| formula | symmetry | system | functional | remark | result |
|---|---|---|---|---|---|
| SiC | F-43m | (100) surface, 19.6 Å slab, cut between atomic planes 1.09 Å apart, with Si outermost on one side and C on the other, reconstructed in a cell of 4.35 × 4.35 Å, on the side cut with C outermost, for the Si atom 1.32 Å below the outermost atom | DFT-r2SCAN | may depend on the slab's thickness | Bader effective charge Q 2.09 e; shortest silicon-carbon distance 1.829 angstrom |
| amorphous SiO₂ surface with 4.1 OH groups per nm² | - | band of the bend of OH bonded to Si (mixed with the Si-O stretch of OH bonded to Si; the lower in wavenumber of 2 such; one mode per cell) at the reacting site after the step O-H* + O-Hf(OH)3* → (O)2Hf(OH)2* + H2O (earlier: HfCl4 binds at O-H and loses Cl as HCl, then H2O replaces the grafted group's Cl with OH, releasing HCl (three times)), supercell cross-section 1.5 nm² | DFT-PBEsol | not checked against measurements; one small patch, and a learned potential made the glass; the product may have lower forms | infrared intensity I_⊥ (per cell, field perpendicular to the surface plane) 1.0 km/mol |